- SnRb₂SbH (space group P2₁/m): r2SCAN + spin-orbit coupling valence spin splitting 0.00 meV, valence spin splitting coefficient α 0.00 eV Å, conduction spin splitting 0.00 meV, conduction spin splitting coefficient α 0.00 eV Å
- WZr₃Ca₃N₈ (space group R-3m): r2SCAN + spin-orbit coupling valence spin splitting 0.00 meV, valence spin splitting coefficient α 0.00 eV Å, conduction spin splitting 0.00 meV, conduction spin splitting coefficient α 0.00 eV Å
- Bi₄Ca₈H₂O (space group I4/mmm): r2SCAN + spin-orbit coupling valence spin splitting 0.00 meV, valence spin splitting coefficient α 0.00 eV Å, conduction spin splitting 0.00 meV, conduction spin splitting coefficient α 0.00 eV Å
- OsRa₂O₆ (space group Fm-3m): r2SCAN + spin-orbit coupling valence spin splitting 0.00 meV, valence spin splitting coefficient α 0.00 eV Å, conduction spin splitting 0.00 meV, conduction spin splitting coefficient α 0.00 eV Å
- AuNa₂H₅ (space group I4mm): r2SCAN + spin-orbit coupling valence spin splitting 18 meV, valence spin splitting coefficient α 0.25 eV Å, conduction spin splitting 3 meV, conduction spin splitting coefficient α 0.17 eV Å
- Zr2Rh2BiSb (space group Pm): r2SCAN + spin-orbit coupling valence spin splitting 0.00 meV, conduction spin splitting 29 meV, conduction spin splitting coefficient α 0.19 eV Å
- AgCs₂SbI₆ double perovskite: r2SCAN + spin-orbit coupling valence spin splitting 0.00 meV, valence spin splitting coefficient α 0.00 eV Å, conduction spin splitting 0.00 meV, conduction spin splitting coefficient α 0.00 eV Å
- AgBiGe2O6 (space group C2/c): r2SCAN + spin-orbit coupling valence spin splitting 0.00 meV, valence spin splitting coefficient α 0.00 eV Å, conduction spin splitting 0.00 meV, conduction spin splitting coefficient α 0.00 eV Å
- Rh₂CsF₇ (space group C2/c): r2SCAN + spin-orbit coupling valence spin splitting 0.00 meV, valence spin splitting coefficient α 0.00 eV Å, conduction spin splitting 0.00 meV, conduction spin splitting coefficient α 0.00 eV Å
- ZnCd₂CaO₄ (space group P2/m): r2SCAN + spin-orbit coupling valence spin splitting 0.00 meV, valence spin splitting coefficient α 0.00 eV Å, conduction spin splitting 0.00 meV, conduction spin splitting coefficient α 0.00 eV Å
- Zn₂RaO₃ (space group I4/mmm): r2SCAN + spin-orbit coupling valence spin splitting 0.00 meV, valence spin splitting coefficient α 0.00 eV Å, conduction spin splitting 0.00 meV, conduction spin splitting coefficient α 0.00 eV Å
- HfGa₂Cl₆ (space group P-31m): r2SCAN + spin-orbit coupling valence spin splitting 0.00 meV, valence spin splitting coefficient α 0.00 eV Å, conduction spin splitting 0.00 meV, conduction spin splitting coefficient α 0.00 eV Å